DFT-PBEsol run on a single Ru adatom on Cu(100) with W in a quarter of its top layer (remark: not checked against measurements; a lower route may have been missed; a lower site may have been missed; the adatom is metastable, as it's lower once it enters or rearranges the surface; it may sink or react before it hops; the adatom is partly embedded, or the surface buckles under it; the added element's arrangement is assumed) finished: lowest hopping diffusion barrier = 0.629 eV
DFT-PBEsol run on single manganese adatom on silver (111) subjected to 1.5% in-plane biaxial compression (remark: not checked against measurements) finished: lowest hopping diffusion barrier = 0.050 eV
RPBE run on single palladium atom on the (0001) face of ruthenium (remark: the same calculation in r2SCAN+rVV10 missed its lab check on barriers) finished: lowest hopping diffusion barrier = 0.131 eV
r²SCAN+rVV10 run on single oxygen atom on the (211) face of tungsten (remark: this method missed its lab check on barriers; the program warned about an electronic state; the slab's magnetism may be an artefact) finished: lowest hopping diffusion barrier = 1.024 eV, adatom migration barrier for hopping in the second most favourable direction = 1.710 eV